{"formula": "MnCuZn₆", "sg": "P4/mmm, No. 123", "xc": "HSE06", "magnetic moment [μB/atom]": 0.49}
{"formula": "K₂AgSbO₄", "sg": "I-4, No. 82", "case": "+2% (001) biaxial strain", "xc": "r²SCAN", "remark": "without LO-TO splitting", "highest zone-center phonon [cm-1]": 692}
{"formula": "Ta3NbW2C3", "sg": "P3m1", "xc": "optB86b-vdW", "density of states within about 0.2 eV of the Fermi level [states/eV per atom]": 0.352}
{"formula": "TlAsF₄", "sg": "C2, No. 5", "xc": "SevenNet-l3i5 (machine-learned potential)", "volume [Å³/atom]": 21.0}
{"formula": "Cs₂SnCl₅Br", "sg": "I4mm, No. 107", "xc": "SCAN", "formation energy [eV/atom]": -1.75}
{"formula": "Rh₂CdAu₃Zn₆", "sg": "I4mm, No. 107", "xc": "PBEsol", "formation energy [eV/atom]": -0.26}
{"formula": "NaInSe₂", "sg": "P-3m1, No. 164", "case": "-3% (0001) biaxial strain", "xc": "HSE06", "calculated smallest direct gap [eV]": 2.154}
{"formula": "Y4CuZn2Al", "sg": "R-3m", "xc": "r²SCAN", "density [g/cm³]": 5.342, "mean distance to the nearest neighbour [Å]": 3.022, "lattice constant a [Å]": 5.027, "lattice constant c [Å]": 24.59, "mean distance from the Cu site to its 8 nearest neighbours [Å]": 3.031}